Calculated properties

r²SCAN molecular dynamics run on (001)-oriented hydroxylated monoclinic HfO2 with 7.6 bridging OH per nm², recoil ejection of O from the surface, T = 0 K, cell area A = 1.06 nm², outward recoil ⊥ surface, O bound to 3 substrate Hf atoms, height −2.22 Å relative to the topmost atom (remark: not checked against measurements) finished: estimated residual outward kinetic energy of O after escape, for a recoil energy of 12.76 eV = 0.33 eV, estimated residual outward kinetic energy of O after escape, for a recoil energy of 14.17 eV = 2.22 eV
r²SCAN ΔSCF on r²SCAN+rVV10 geometries run on TiSi2(001) (Strukturbericht C54, clean surface), C atom (bonded to N and 3 C; C-N 1.44 Å, C-C 1.54 Å) of intact adsorbed W(NtBu)2(NMe2)2, areal coverage of 0.64 per square nanometer (remark: its lab check passed, but had no case like this; the thin slab distorts; the surface is metastable, as it has a lower form; partly dissociated, with a bond stretched by over 18%; a bond of the surface opens) finished: C 1s binding energy (referenced to the Fermi level, calibrated to one measured line) = 286.20 eV
r²SCAN+rVV10//rev-vdW-DF2 run on H2O2(a) → OOH(a) + H(a) on Ir(111) precovered with 1.9 hexafluoroacetylacetonato ligands/nm², 1.61 nm² cell, hfac: hexafluoroacetylacetonate (remark: the same calculation in rev-vdW-DF2 missed its lab check on clean surfaces' barriers; the barrier may be far too high, as the path may not begin at the reactant's lowest pose; any barrier to entering the layer is left out; only an estimate, as no saddle converged; a reactant or product has no intact minimum; further bonds break past the saddle) finished: apparent activation energy relative to the gas-phase reactant = -0.45 eV
HSE06-D3(BJ)//r²SCAN+rVV10 run on clean InSb(110), neutral Ga atom on In's site, 1.80 nm² cell (remark: r2SCAN+rVV10 missed its lab check) finished: segregation energy from the sixth atomic layer to the top atomic layer, negative if favourable = 0.05 eV, segregation energy from the 6th to the 2nd atomic layer, negative if favorable = -0.01 eV, segregation energy from the 6th to the 3rd atomic layer, negative if favorable = -0.01 eV, ΔE(6→4), negative when favorable = 0.00 eV
HSE06 ΔSCF on r²SCAN+rVV10 geometries run on clean anatase TiO2(101), C atom (bonded to O, and to Ti of the surface) of intact adsorbed CO, areal coverage of 0.86 per square nanometer (remark: less sure, as electrons probably drifted into a level that the hole pulls down) finished: C 1s binding energy (referenced to the vacuum level of the adsorbate-free surface, calibrated to one measured line) = 295.01 eV
DFT-HSE06 run on single aluminum vacancy near the interface of fully strained Al0.5Ga0.5N on (0001)-oriented GaN, 6.0 Å into the Al0.5Ga0.5N from interface 2, the N-face (000-1) of GaN against Al0.5Ga0.5N, site bonded to 4 N (remark: one site in one model; this method missed its lab check) finished: E(0/-1) − EV, with EV of GaN = 1.20 eV, conduction band minimum of GaN minus the (0/-1) charge transition level = 2.01 eV, E(0/-1) − EV, with EV of Al0.5Ga0.5N = 1.67 eV, conduction band minimum of Al0.5Ga0.5N minus the (0/-1) charge transition level = 2.48 eV, E(-1/-2) − EV, with EV of GaN = 1.63 eV, conduction band minimum of GaN minus the (-1/-2) charge transition level = 1.58 eV
transition-state theory with Eckart tunneling on PBE0-D3(BJ)//ωB97X-D3(BJ) run on protolytic elimination of HI from SiH2INH2 + NH3 to form SiH2(NH2)2 in the gas phase (remark: the same calculation in ωB97M-V missed its lab check on rates; a lower saddle may exist) finished: log10(k∞/cm³ molecule⁻¹ s⁻¹) at 100 °C = -18.6, log10(k∞/cm³ molecule⁻¹ s⁻¹) at 200 °C = -17.6, log10(k∞/cm³ molecule⁻¹ s⁻¹) at 300 °C = -16.9, log10(k∞/cm³ molecule⁻¹ s⁻¹) at 400 °C = -16.4
r²SCAN+rVV10 run on EtSH adsorbed on bare tetragonal W2N(001), of the β-Mo2N type, coverage 0.68 per nm², reacted: split into C2H5S (on W) and H (on W), 1 S-H bond opened (remark: this method missed its lab check; the surface is metastable, as it has a lower form; other products may be lower) finished: adsorption energy with surface reaction, referenced to the gas-phase molecule (exothermic negative) = -3.20 eV
r²SCAN+rVV10 run on H-terminated InN(0001) apart from the reaction site, reaction H2O(g) + Cl* → OH* + HCl(g) (exchange with a surface group; the molecule's H atom bonds to the surface group's Cl atom, and the rest of the molecule stays on the surface) at a surface In atom, 75% H coverage of the top-layer atoms, H bonded to a neighbouring In, lateral cell area 1.30 nm² finished: ZPE shift of the initial-state adsorption energy (before reaction) = 0.10 eV, change in zero-point energy from the separated reactants to the separated products = -0.06 eV
DD-RSH-CAM run on ZnTe (space group F-43m), Y on Zn's site finished: off-centre displacement of the Y atom at charge -1 = 0.28 Å
HSE06 on r²SCAN geometries run on a-In–Ga–Zn–O with cation ratio In:Ga:Zn = 1:1:2, Zn atom (neighbours O at 1.95, 1.98, 2.04 and 2.10 Å; nearest metal Zn at 2.85 Å; 3.1 Å from the defect) at an O vacancy with one H 4.7 Å away (charge 0; as H on metal; the missing O was bonded to 1 In and 2 Zn; the metals nearest to the vacant site are In at 1.6 Å, Zn at 2.2 Å, Zn at 2.4 Å, Zn at 3.1 Å and Ga at 3.4 Å) (remark: a learned potential made the glass; it may ionize in a larger cell; this form is never the stable one in HSE06) finished: s-like net spin within the atom's PAW radius = 0.001 electrons, p-orbital spin population in the atom's PAW sphere = 0.000 electrons, d-orbital spin population in the atom's PAW sphere = 0.000 electrons
PBE0-D3(BJ)//ωB97X-D3(BJ) run on gas-phase dissociative electron attachment e⁻ + LaCp2H → LaCpH⁻ + Cp (remark: not checked against measurements) finished: thermodynamic threshold energy at 0 K = 3.64 eV
harmonic transition-state theory on r²SCAN+rVV10//rev-vdW-DF2 run on (CH3)3CNH2* → CH3C(CH2)(CH3)NH2* + H* on Ru(0001) precovered with 2.9 tmm nm⁻², 1.02 nm² cell, tmm: trimethylenemethane (remark: the same calculation in rev-vdW-DF2 missed its lab check on clean surfaces' barriers; may be too fast, as any rise to the separated fragments isn't counted) finished: log₁₀ of the forward rate constant kf (s⁻¹) at 200 °C = 4.2, log₁₀ of the forward rate constant kf (s⁻¹) at 300 °C = 5.2, log₁₀ of the forward rate constant kf (s⁻¹) at 400 °C = 5.9, base-10 logarithm of the reaction probability per incident gas molecule at 300 °C, if not blocked by the layer = -7.4
DFT-r2SCAN run on β-gallium sesquioxide, C–Li defect pair (C_O–Li_Ga), charge +2, at a 6-fold site of Ga, 3-fold site of O and a 4-fold site of O, C1 symmetry, local vibrational mode: the 2nd highest of 3, mainly a stretch of O-C (remark: its lab check passed, but had no case like this; the structure may be metastable in r2SCAN) finished: harmonic isotopic shift Δν relative to ¹²C on ¹³C labeling of the defect's C atom = -29.3 cm⁻¹, change in harmonic vibrational frequency on ¹⁸O labelling of one ¹⁶O lying 1.30 Å from the C of the defect = -21.8 cm⁻¹
DFT-r2SCAN run on amorphous Ga-Zn mixed oxide with a molar Ga-to-Zn ratio of 1:1, O atom (bonded to 2 Ga and 2 Zn; 2.70 Å from the defect) at an O vacancy holding one H (charge -1; as H on metal; the missing O was bonded to 2 Ga and 1 Zn; nearest metals Ga at 1.2 Å, Ga at 1.8 Å, Zn at 2.1 Å, Ga at 3.4 Å and Ga at 3.7 Å) (remark: not checked against measurements; a learned potential made the glass; metals trap two of the electrons; without the cell's charged background, about 0.2 eV higher per unit of positive charge; with the core hole its sign may differ) finished: O 1s binding energy shift in the initial-state approximation, relative to the O mean in the pristine film = 0.27 eV, change in the atom's initial-state O 1s binding energy on introducing the defect = 0.23 eV
rev-vdW-DF2 run on bond scission step SiH3Cl* → SiH2Cl* + H* on the Ni/Si-terminated (111) facet of NiSi decorated with Ni adatoms at 7.8 nm⁻², slab cell with a surface area of 1.16 nm² (remark: this method missed its lab check on clean surfaces' barriers; the saddle is mainly another motion than the bond's breaking; it binds differently on the clean surface; the clean surface's value is doubtful) finished: ETS(covered) − ETS(clean), both relative to the gas phase = -1.32 eV
PBEsol ΔSCF on r²SCAN geometries run on zinc-blende GaAs (space group F-43m), As on Ga's site next to Zn on Ga's site, charge -1, atom: As with 4 As at 2.53 to 2.61 Å, part of the defect (remark: such values missed their lab check; one k-point can split like atoms by about 0.3 eV; less sure, as charge may have moved towards the hole) finished: As 3d XPS chemical shift relative to the defect-free host = 0.42 eV
r²SCAN on HSE06 geometries run on HfZrO4 (space group Pc), Ga on Hf's site next to interstitial H, polar orthorhombic phase, Hf and Zr in alternate (001) planes, charge -1, spin 1/2, about C1 symmetry, nucleus: H with 1 O at 1.02 Å, 1 Ga at 1.90 Å and 1 Hf at 2.56 Å, part of the defect, 1.9 Å from the atom with the most spin (remark: this charge is never the stable one) finished: A_iso(¹H) = 53.7 MHz, ¹H anisotropic hyperfine constant b (A∥ = a + 2b) = 30.6 MHz, site spin magnetisation (Voronoi-cell integration) = 0.226 electrons
LAK with a full core hole on r²SCAN geometries run on a-In–Ga–Zn–O with cation ratio In:Ga:Zn = 2:1:3, O atom (of a hydroxyl; neighbours Zn at 2.06 Å (which has 4 O), In at 2.08 Å (5 O), Zn at 2.14 Å (5 O); H at 1.037 Å; 1.04 Å from the defect) at interstitial H (charge +1; as a hydroxyl; nearest metals In at 2.4 Å, Zn at 2.4 Å, Zn at 2.5 Å, Zn at 2.6 Å and Zn at 2.7 Å), convolved with a 1 eV broadening function, energies calibrated on the observed peak of ZnO (remark: not checked against measurements; a learned potential made the glass) finished: σ_peak (O K-edge absorption, 1st of 2 peaks) = 1.14 Mb, maximum cross-section σ_max of O K-edge absorption peak 2 of 2 = 1.25 Mb
r²SCAN+rVV10 run on SiO2(101) (α-cristobalite, 4.9 single silanols/nm²), band of the bend of OH bonded to Ru and Si (mixed with the bend of CH bonded to two C and Ru; one mode per cell) at the reacting site after the step Ru(chd)(CO)3 → Ru(chd)(CO)2* + CO (chd = 1,3-cyclohexadiene), 1.6 nm² per periodic cell (remark: the product may have lower forms) finished: participation of the named motion in the band = 61 %
r²SCAN with half a core hole run on a-In–Ga–Zn–O with cation ratio In:Ga:Zn = 3:2:1, O atom (neighbours Ga at 1.80 Å (which has 4 O), Zn at 1.91 Å (5 O), Zn at 1.92 Å (4 O)), pristine structure from quench run 5, 1 eV line broadening, absolute energy scale set by the measured peak of ZnO (remark: not checked against measurements; a learned potential made the glass) finished: σ_peak (O K-edge absorption, 1st of 2 peaks) = 1.46 Mb, maximum cross-section σ_max of O K-edge absorption peak 2 of 2 = 0.89 Mb
harmonic transition-state theory on optB88-vdW//rev-vdW-DF2 run on H loss from SiH3N(CH3)2* to give SiH2N(CH3)2* and H* on the Si-terminated (10-12) facet of TaSi2 already carrying 17.7 Ta adatoms per nm², slab cell with a surface area of 1.53 nm² (remark: the same calculation in rev-vdW-DF2 missed its lab check on clean surfaces' barriers; an adsorbed state may be short-lived; it may split as it lands; the layer has a lower arrangement that the search missed; may be too fast, as any rise to the separated fragments isn't counted) finished: log₁₀ of the forward rate constant kf (s⁻¹) at 200 °C = 11.1, log₁₀ of the forward rate constant kf (s⁻¹) at 300 °C = 11.5, log₁₀ of the forward rate constant kf (s⁻¹) at 400 °C = 11.7
r²SCAN on HSE06 geometries run on wurtzite AlN (space group P63mc), B on Al's site next to Mg on Al's site, charge 0, spin 1/2, about Cs symmetry, nucleus: N with 1 B at 1.47 Å, 2 Al at 1.90 to 1.91 Å and 1 Mg at 2.12 Å, 3.26 Å from the atom with the most spin finished: site spin magnetisation (Voronoi-cell integration) = 0.029 electrons
DFT-r2SCAN run on IrAl (CsCl prototype), Σ3 (111)[1-10] symmetric tilt grain boundary, S on Al site, A = 0.62 nm² per solute (remark: not checked against measurements) finished: solute segregation energy to the energetically preferred site from a substitutional site in bulk IrAl (negative if bound) = -1.96 eV
DFT-HSE06 run on ordered Mg0.5Zn0.5O (space group #26), Sn substitutional on Zn (Sn_Zn), ordered alloy (remark: a charge may not be stable) finished: ZPL energy for hole capture by the +1 charge state = 2.86 eV, relaxation energy for hole capture in charge state +1 = 0.98 eV, average phonon energy for hole capture in charge state +1 = 72 meV, lower limit of the Huang-Rhys parameter for hole capture at q = +1 = 13.6, crossing-point barrier for nonradiative multiphonon hole capture by the center in charge state +1 = 0.90 eV, emission maximum assuming radiative hole capture by a center of charge +1 = 1.88 eV
r²SCAN on r²SCAN+rVV10 geometries run on Si3N4 (amorphous, 4.3 NH2 + 4.3 NH per nm²), C atom (in a molecule with no bond to the surface; bonded to 3 H and C; one of 2 alike) of intact adsorbed iPrOH, areal coverage of 0.86 per square nanometer (remark: one small patch, and a learned potential made the glass; the surface is metastable, as it has a lower form) finished: Q_Bader of C (ground state) = 0.04 e, Bader charge on core-ionised C, counting the hole's positive charge = -1.10 e, screening electrons gained by the adsorbate with the core hole (Bader count, which overstates charge transfer) = 0.07, max–min spread in initial-state C 1s chemical shifts among like atoms = 0.10 eV
r²SCAN+rVV10 on rev-vdW-DF2 geometries run on bare (111)-oriented nickel surface, ordered monolayer of the phosphonic acid C8H19O3P (R-PO(OH)2 → RPO3H* + ½ H2, R = octyl) (remark: this kind of calculation missed its lab check) finished: most stable coverage by energy per molecule (among 3.21, 3.85 and 4.81) = 4.81 molecules/nm²
r²SCAN ΔSCF on r²SCAN+rVV10 geometries run on clean Si0.5Ge0.5(100)-p(2×2) with buckled dimers, C atom (in C4H10Ga; bonded to 3 H and C; one of 2 alike) of reacted GaEt3 (split into C4H10Ga (on Ge) and C2H5 (on Si)), areal coverage of 0.82 per square nanometer (remark: its lab check passed, but had no case like this; one random arrangement of the alloy; other products may be lower) finished: C 1s binding energy (referenced to the vacuum level of the adsorbate-free surface, calibrated to one measured line) = 289.51 eV
DFT-r2SCAN run on amorphous InGaZnO4 of low density (5.53 g/cm³), Zn atom (bonded to 3 O; to 4 O without the defect; 1.69 Å from the defect) at an O vacancy with one H 2.7 Å away (charge -1; as H on metal; the missing O was bonded to 2 In and 1 Zn; the metals nearest to the vacant site are Zn at 1.7 Å, In at 1.7 Å, In at 2.3 Å, Zn at 3.2 Å and In at 3.3 Å) (remark: such values missed their lab check; a learned potential made the glass; metals trap two of the electrons, and in HSE06 such forms are almost never as stable as charge +1; the sign means little, as η is near 1) finished: ⁶⁷Zn quadrupole coupling constant (C_Q) = -10.5 MHz, quadrupole asymmetry parameter η = 0.98
r²SCAN molecular dynamics run on Br-terminated Si(100)-(2×1) (one Br per dimer atom), one impact of a neutral 25 eV He atom, 0° incidence (along the normal), aimed 0.1 Å from the top Si atom, passing an Br 2.1 Å above the top at 0.77 Å and an Si at the top at 0.10 Å, slab temperature 0 K, depths from the uppermost host atom, positive into the slab (remark: one trajectory, not a mean) finished: Ek(projectile) at t = 11.2 fs = 20.06 eV, Ek(projectile) at t = 13.3 fs = 18.89 eV, Ek(projectile) at t = 35.7 fs = 16.05 eV, Ek(projectile) at t = 57.4 fs = 16.64 eV, Ek(projectile) at t = 82.3 fs = 15.57 eV, Ek(projectile) at t = 103.3 fs = 16.88 eV
r²SCAN-D4/SMD//B3LYP-D4 with no outer waters run on the aqueous conversion of [Ge(H3SiO4)2(OH)4]²⁻ (octahedral, singlet, ligand bound by 2 O, protonated at O ×6) to [Ge(H2SiO4)2(OH)2]²⁻ (trigonal bipyramidal, singlet, ligand bound by 3 O, protonated at O ×4), balanced by liquid water; ligand, in any protonation state: silicate (remark: not checked against measurements) finished: ΔG°(25 °C) = 17.9 kJ/mol
DFT-r2SCAN run on 4H-SiC (space group P63mc), Nb on Si's site, in its lowest form at each charge (remark: not checked against measurements) finished: lowest principal value of the force dipole tensor at defect charge q = -1, Fermi level at the top of the valence band (positive when it dilates the crystal) = 9.7 eV, middle of the three eigenvalues of the elastic dipole P, charge state q = -1, Fermi level pinned at the VBM, P > 0 for expansion = 16.0 eV, highest principal component of the elastic dipole tensor, P_max (charge state -1, Fermi level at the valence band maximum, positive for expansion of the host) = 16.0 eV